DFT results

Within r2SCAN+rVV10, Mn_4 on monolayer h-BN (non-reacted adsorption configuration) (remark: this method missed its lab check; the flat form may be barely stable, or a saddle; its magnetic state differs between methods) is found to have an energy of the heaped or upright form less the flat-lying form of -0.69 eV. 6-atom nickel cluster on the (110) surface of molybdenum (non-reacted adsorption configuration) was studied in RPBE (remark: the same calculation in r2SCAN+rVV10 missed its lab check), where its energy of the heaped or upright form less the flat-lying form equals 1.17 eV. Within DFT (PBEsol), 4-atom molybdenum cluster on the (100) surface of copper (non-reacted adsorption configuration) (remark: the same calculation in r2SCAN+rVV10 missed its lab check) is found to have an energy of the heaped or upright form less the flat-lying form of 1.84 eV. 5-atom Ir cluster on α-SiO2(101) (cristobalite) with a surface F density of 4.9 nm⁻² (non-reacted adsorption configuration) was studied in r2SCAN+rVV10 (remark: this method missed its lab check; a lower flat form between the capping groups may have been missed; the program warned about an electronic state; the flat form may be barely stable, or a saddle; the flat form isn't level), where its energy of the heaped or upright form less the flat-lying form equals -1.57 eV. Within RPBE, a 6-atom Au cluster on the bare TiN(100) surface (non-reacted adsorption configuration) (remark: the same calculation in r2SCAN+rVV10 missed its lab check; a larger cell may hold a lower, longer shape) is found to have an energy of the heaped or upright form less the flat-lying form of 0.28 eV. Within r2SCAN+rVV10, Ta_5 cluster on the clean distorted cubic TaN(100) surface (non-reacted adsorption configuration) (remark: this method missed its lab check; rests on an intact structure that is metastable against reacting with the surface; the slab's magnetism may be an artefact; a soft, vacancy-free slab, unlike the real crystal) is found to have an energy of the heaped or upright form less the flat-lying form of 0.20 eV. Within HSE06+D3(BJ)//r2SCAN+rVV10, a 6-atom Pd cluster on monolayer MoS2 (unreacted with the surface) (remark: the same calculation in r2SCAN+rVV10 missed its lab check) is found to have an energy of the heaped or upright form less the flat-lying form of 0.13 eV. a 3-atom W cluster on bare WC(0001), ending in W (non-reacted adsorption configuration) was studied in r2SCAN+rVV10 (remark: this method missed its lab check), where its energy of the heaped or upright form less the flat-lying form equals 3.52 eV. Ti_6 cluster supported on a WSe2 monolayer (non-reacted adsorption configuration) was studied in DFT (PBEsol) (remark: the same calculation in r2SCAN+rVV10 missed its lab check; rests on an intact structure that is metastable against reacting with the surface; the flat form isn't level), where its energy of the heaped or upright form less the flat-lying form equals -1.05 eV. the W_4 cluster on the clean wurtzite ZnO(10-10) surface (non-reacted adsorption configuration) was studied in r2SCAN+rVV10 (remark: this method missed its lab check; rests on an intact structure that is metastable against reacting with the surface), where its energy of the heaped or upright form less the flat-lying form equals 0.11 eV. Within HSE06+D3(BJ)//r2SCAN+rVV10, a 4-atom Sn cluster on bare MgO(100) (unreacted with the surface) (remark: the same calculation in r2SCAN+rVV10 missed its lab check; the flat form isn't level) is found to have an energy of the heaped or upright form less the flat-lying form of 1.62 eV. 4-atom indium cluster on the (0001) surface of ruthenium (non-reacted adsorption configuration) was studied in r2SCAN+rVV10 (remark: this method missed its lab check; a larger cell may hold a lower, longer shape; the program warned about an electronic state), where its energy of the heaped or upright form less the flat-lying form equals 1.18 eV. Within rev-vdW-DF2, Cu5 adsorbed on single-layer 1T-SnS2 (non-reacted adsorption configuration) (remark: the same calculation in r2SCAN+rVV10 missed its lab check; rests on an intact structure that is metastable against reacting with the surface; the flat form may be barely stable, or a saddle; the flat form isn't level) is found to have an energy of the heaped or upright form less the flat-lying form of -0.38 eV. Within DFT (PBEsol), a 4-atom Mo cluster on bare RuO2(110) (unreacted with the surface) (remark: the same calculation in r2SCAN+rVV10 missed its lab check; rests on an intact structure that is metastable against reacting with the surface; the slab's magnetism may be an artefact; the flat form isn't level) is found to have an energy of the heaped or upright form less the flat-lying form of 0.49 eV. an adsorbed silver cluster of 3 atoms on clean α-Al2O3(0001) (non-reacted adsorption configuration) was studied in rev-vdW-DF2 (remark: the same calculation in r2SCAN+rVV10 missed its lab check; the flat form isn't level), where its energy of the heaped or upright form less the flat-lying form equals 0.16 eV. Within rev-vdW-DF2, a 4-atom Au cluster on Si(111), with one CH3 on each top Si atom (unreacted with the surface) (remark: the same calculation in r2SCAN+rVV10 missed its lab check; may include a change of the surface itself; the flat form may be barely stable, or a saddle) is found to have an energy of the heaped or upright form less the flat-lying form of -0.33 eV. Within DFT (PBEsol), rhenium cluster (n = 4) on a graphene support (non-reacted adsorption configuration) (remark: the same calculation in r2SCAN+rVV10 missed its lab check) is found to have an energy of the heaped or upright form less the flat-lying form of -0.89 eV. 4-atom silver cluster on the (111) surface of aluminum (non-reacted adsorption configuration) was studied in DFT (PBEsol) (remark: the same calculation in r2SCAN+rVV10 missed its lab check), where its energy of the heaped or upright form less the flat-lying form equals 0.65 eV. Within RPBE, a 4-atom Ti cluster on the bare (001) surface of tetragonal, β-Mo2N-type W2N (non-reacted adsorption configuration) (remark: the same calculation in r2SCAN+rVV10 missed its lab check; rests on an intact structure that is metastable against reacting with the surface; the surface is metastable, as it has a lower form) is found to have an energy of the heaped or upright form less the flat-lying form of 2.62 eV. Within RPBE, 5-atom Mo nanocluster on adsorbate-free beta-Mo2N(001) (non-reacted adsorption configuration) (remark: the same calculation in r2SCAN+rVV10 missed its lab check) is found to have an energy of the heaped or upright form less the flat-lying form of -0.17 eV. Within r2SCAN+rVV10, Ir4 cluster adsorbed on the clean (-111) surface of monoclinic HfO2 (non-reacted adsorption configuration) (remark: this method missed its lab check) is found to have an energy of the heaped or upright form less the flat-lying form of -0.16 eV. Within DFT (PBEsol), 4-atom antimony cluster on the (110) surface of tantalum (non-reacted adsorption configuration) (remark: the same calculation in r2SCAN+rVV10 missed its lab check; a much lower form may have been missed) is found to have an energy of the heaped or upright form less the flat-lying form of 4.65 eV. Ni_5 cluster supported on a MoSe2 monolayer (non-reacted adsorption configuration) was studied in r2SCAN+rVV10 (remark: this method missed its lab check; rests on an intact structure that is metastable against reacting with the surface), where its energy of the heaped or upright form less the flat-lying form equals -0.27 eV. a 5-atom Rh cluster on β-Si3N4(10-10) with 4.5 NH2 and 4.5 NH per nm² (unreacted with the surface) was studied in r2SCAN+rVV10 (remark: this method missed its lab check; may include a change of the surface itself; an atom lies within the surface; the flat form isn't level), where its energy of the heaped or upright form less the flat-lying form equals -2.27 eV.